First-principles data

Calculations on Pb3ZnSe2Te2 (Amm2) with r²SCAN+rVV10 yield a volume per atom of 30.6 Å³/atom. With HSE06, we obtain for Mg2AlGa3O8 (R-3m) a theoretical Eg of 5.38 eV. With r²SCAN+SOC, we obtain for Cu2ZnGeS2Se2 (Fmm2) a ΔHf of -0.50 eV atom⁻¹. Calculations on Rb2TaNbO6 (Amm2) with PBEsol yield an effective mass of electrons of 0.48 m0. With PBEsol+DMFT, we obtain for ScTiAl6 (P4/mmm) a max. long-lived d moment (PM state) of 0.144 μ_B, a highest instantaneous on-site magnetic moment of the d electrons of 1.653 μ_B and a quasiparticle mass enhancement of 1.070. Calculations on Ce2Mn2SiGe (P4mm) with PBEsol yield a theoretical density of 7.447 g/cm^3, an average nearest-neighbour interatomic distance of 2.528 Å, a mean bond length at the Si site for 4-fold coordination of 2.363 Å and a mean bond length at the Ge site for 4-fold coordination of 2.424 Å. Calculations on Ga2Se2S (Cm) with PBEsol yield a ΔHf of -0.59 eV atom⁻¹. Calculations on Zn3SSeTe (Cm) (+1.12% shear strain between [001] and [010]) with PBEsol yield a lowest optical phonon frequency at Γ (imaginary shown as negative) of 59.47 cm⁻¹. With HISS, we obtain for WRu3Al2 (P4/mmm) (-2% biaxial strain in the (100) plane) a theoretical Eg of 0.00 eV. Calculations on LiCuGa2Se4 (I-42m) (-0.5% uniaxial strain along [100]) with HSE06 yield a volume per atom of 22.5 Å³/atom. With HSE06, we obtain for BeCdSi2Bi4 (I-4) a N(E) within ~0.2 eV of EF of 0.010 states/eV per atom. Calculations on BaCd2P2 (P-3m1) with vdW-DF-cx yield a volume per atom of 25.1 Å³/atom. Calculations on Na3MoO3F3 (R3) (-3% biaxial strain in the (0001) plane) with HSE06 yield a theoretical Eg^dir of 5.814 eV. With PET-OMat-S (machine-learned potential), we obtain for ZrNbP (I4/mmm) a Hill shear modulus of 52.91 GPa, an E_VRH of 143.2 GPa, an elastic constant C11 of 191.8 GPa, an elastic constant C12 of 181.5 GPa, an elastic constant C13 of 103.5 GPa and an elastic constant C33 of 302.3 GPa. With r2SCAN, we obtain for La3Y3InGa2Ge3 (C2) (-3% biaxial strain in the (001) plane) a volume per atom of 25.1 Å³/atom. With r2SCAN, we obtain for Y3Ni2Ag (P4/mmm) a theoretical density of 6.590 g/cm^3, an average nearest-neighbour interatomic distance of 2.956 Å, a lattice parameter along the a axis of 3.429 Å, a cell parameter along the c axis of 10.54 Å and an average of the 8 shortest interatomic distances from the Ag site of 3.127 Å.